First-principles data

DFT-r2SCAN gives Ta (space group Im-3m) (+4.5% biaxial strain in the (110) plane, other dimensions held) a density of states within about 0.2 eV of the Fermi level of 1.427 states/eV per atom, a mean Fermi velocity of 5.405 10⁵ m/s, an energy relative to the unstrained cell of 90.64 meV/atom and a mean in-plane stress, positive in tension of 16.36 GPa.
optB88-vdW gives HfZrNb2N4 (space group Pmm2) (-2% biaxial strain in the (001) plane) a density of states within about 0.2 eV of the Fermi level of 0.431 states/eV per atom.
rSCAN gives Ti2ZrMoC4 (space group C2/m) (-1.5% biaxial strain in the (001) plane, other dimensions held) a density of states within about 0.2 eV of the Fermi level of 0.320 states/eV per atom.
DFT-r2SCAN predicts that orthorhombic GeSiZr2 (space group No. 47) (constrained to the Ti2SiGe lattice) has a density of states within about 0.2 eV of the Fermi level of 0.354 states/eV per atom and a mean Fermi velocity of 6.310 10⁵ m/s.